GGA-PBEsol gives the (010) Al3As2Sb surface (space group Imm2) (6.2 Å thick film) a specific surface energy of 0.81 J m⁻².